We ran DFT (r2SCAN) on the Ag_Pd defect (9-fold site) in orthorhombic Pd3S (Cmcm, #63) (1 in 24) and found that its density of states N(E) averaged over approximately EF ± 0.4 eV is 0.468 states/eV per atom.
When a (101)-oriented surface of tetragonal BeCu2I4 (I-42m, #121) (21.0 Å film) is calculated with hybrid DFT (HSE06), the theoretical direct band gap is 3.816 eV.
When tetragonal BaLa4Mg (P4/mmm, #123) is calculated with DFT (PBEsol), the mean atomic volume is 35 A^3/atom.
When a (100)-oriented surface of tetragonal CaAg2Ga2 (P4/nmm, #129) (4.3 Å film) is calculated with hybrid DFT (HSE06), the electron work function is 3.9 eV.
We ran DFT (r2SCAN) on the neutral V_Sr defect in triclinic Sr2IrPdO6 (P-1, #2) (30-atom cell, from the pure elements) and found that its energy of formation is 8.0 eV.
We ran PBEsol+SOC on the As_O defect in cubic Ba2SrSeO6 (Fm-3m, #225) (1 in 24) and found that its total spin magnetic moment of the cell is 0.999 μ_B, its maximum atom-resolved spin moment is 0.302 μ_B and its largest orbital moment magnitude on any atom is 0.198 μ_B.
When a (001)-oriented surface of tetragonal NbSn2 (I4/mmm, #139) (9.3 Å film) is calculated with DFT (r2SCAN), the specific surface energy is 1.0 J/m2.
When the (100) surface of KSnBr3 (Cmcm) (8.6 Å film) is calculated with hybrid DFT (HSE06), the theoretical direct band gap is 2.886 eV.
When a (010)-oriented surface of orthorhombic AgInTe2 (Pna21, #33) (4.5 Å film) is calculated with DFT (r2SCAN), the E_vac − E_CBM is 3.6 eV.
When a (110)-oriented surface of tetragonal ordered LiBr0.5I0.5 (I-42d, #122) (10.7 Å film) is calculated with DFT (r2SCAN), the specific surface energy is 0.2 J/m2.
When a (110)-oriented surface of tetragonal NbNi (P4/mmm, #123) (3.8 Å film) is calculated with HISS+SOC, the density of states N(E) averaged over approximately EF ± 0.2 eV is 0.632 states/eV per atom.
We ran HISS on the (110) surface of Li2ZnGeO4 (Pmn21) (8.2 Å film) (remark: doubtful: it includes the strain energy of another functional's geometry) and found that its specific surface energy is 0.8 J/m2.
We ran r2SCAN+D3(BJ) on monoclinic ordered SnSTe0.75Se0.25 (Pm, #6) and found that its theoretical band gap is 0.0 eV.
We ran DFT (PBEsol) on the neutral Te_i defect in trigonal ordered Mg0.5Zn0.5S0.625Te0.375 (P3m1, #156) (64-atom cell) and found that its theoretical maximum gap around the Fermi energy is 0.245 eV and its theoretical energy gap between occupied and unoccupied states is 0.245 eV.
We ran PET-MAD-S 1.6 (machine-learned potential) on monoclinic Cd2Ir2AlSn3 (Cm, #8) and found that its shear sound speed (polycrystalline) is 2.033 km s⁻¹ and its Debye temperature from elastic constants is 250.4 K.
We ran r2SCAN+D3(BJ) on Y4RuCu2Zn (R-3m) (remark: doubtful: it includes the strain energy of another functional's geometry) and found that its formation enthalpy is -0.3 eV per atom.
When rhombohedral La5NS4 (R-3m, #166) is calculated with hybrid DFT (HSE06), the density of states N(E) averaged over approximately EF ± 0.2 eV is 0.341 states/eV per atom.
We ran DFT (r2SCAN) on the (100) surface of UIr2Ge2 (P4/nmm) (6.2 Å film) (remark: not the ground state; doubtful: it includes the strain energy of another functional's geometry) and found that its specific surface energy is 1.6 J/m2.
We ran hybrid DFT (HSE06) on Ca2NiAgC (P4/mmm) and found that its formation enthalpy is -0.1 eV per atom.
We ran BEEF-vdW on a (11-20)-oriented surface of rhombohedral PtAgCu2 (R-3m, #166) (4.1 Å film) and found that its density of states N(E) averaged over approximately EF ± 0.2 eV is 0.718 states/eV per atom.
We ran r2SCAN+D3(BJ)-ATM+SOC on a nanosheet of hexagonal ordered InSe0.5S0.5 (P63mc, #186) (2 layers) and found that its me* is 0.21 m_0.
When tetragonal ScZrRuAg (P4mm, #99) is calculated with DFT (LDA), the density of states N(E) averaged over approximately EF ± 0.2 eV is 0.883 states/eV per atom and the mean Fermi velocity ⟨vF⟩ is 3.297 10⁵ m/s.
When a neutral O vacancy (site 1 of 4) in TiSi3O8 (P3) (36-atom cell, from the pure elements) is calculated with MACE-MPA-0 (machine-learned potential), the energy of formation is 5.9 eV.
We ran vdW-DF on the Zr_Nb defect in cubic perovskite BaNbO3 (Pm-3m, #221) (1 in 8) and found that its density of states N(E) averaged over approximately EF ± 0.4 eV is 0.274 states/eV per atom.